| Compound | Symmetry | Theory | Remark | Maximum zone-center phonon frequency (no LO-TO splitting) [cm-1] |
|---|---|---|---|---|
| Ca1 O6 Pd1 Se1 | P312, #149 | PBEsol | without LO-TO splitting | 681 |
| Ga2 Ni4 Sr1 Y2 | C2/m, #12 | PBEsol | without LO-TO splitting | 283 |
| Au1 Ca1 La1 Zn1 | F-43m, #216 | PBEsol | without LO-TO splitting | 173 |
| Ge1 Li1 Lu1 Ni1 | F-43m, #216 | PET-OMat-S (machine-learned potential) | without LO-TO splitting | 387 |
| Sc2Ti2Sn2O | I4/mmm | MACE-MPA-0 (machine-learned potential) | without LO-TO splitting | 383 |
| In1 Sb5 Se4 Te5 | Cm, #8 | MACE-MPA-0+D3(BJ) (machine-learned potential) | without LO-TO splitting | 185 |
| Cu1 Mo5 Nb6 | Immm, #71 | PET-OMat-S (machine-learned potential) | without LO-TO splitting | 240 |
| Mg3Y3Rh2Zn | P-62m | PBEsol | without LO-TO splitting | 277 |
| IrPdCuGa | F-43m | PET-OMat-S (machine-learned potential) | without LO-TO splitting | 206 |
| Cd1 Pb3 S2 Se2 | R-3m, #166 | PET-OMat-S (machine-learned potential) | without LO-TO splitting | 222 |
| LaTa2Ru3 | P4/mmm | PET-OMAD-S (machine-learned potential) | without LO-TO splitting | 219 |
| Hf3 Mn1 N1 | Cmcm, #63 | PBEsol | without LO-TO splitting | 550 |